At the ωB97M-V/SMD//B3LYP-D4 level, the aqueous cleavage of the Ta-O bond of TaO(OH)2-OTaO(OH)2 (a cluster model of Ta2O5) by HF (4 further explicit waters, etchant at 1 mol/L, a path on which the metal first binds the new group) (remark: this method missed its lab check; the vibrations don't confirm a saddle; includes the metal's uptake of water; the metal may hold too few waters; forms with a further bridge, which can be much lower, were left out) shows an electronic energy of TS3 (Ta-O bond cleavage) relative to the separated reactants of -148.7 kJ/mol. According to ωB97M-V/SMD//B3LYP-D4, the aqueous SiF3-OSi(OH)3 + HF reaction (Si–O cleavage, SiO2 cluster model) (A-type (associative) path, +1 explicit H2O, 1 M etchant) (remark: this method missed its lab check; no saddle was found, so a constrained structure stands in for it) has an electronic energy of TS3 (Si-O bond cleavage) relative to the separated reactants of -4.9 kJ/mol.